formula; space group; system; method; remark; distance from the Ta atom to its nearest neighbour, Se (charge -3) [Å]
GeAsSe; Pnna, #52; Taᵢ center; HSE06; this charge state isn't settled; 2.32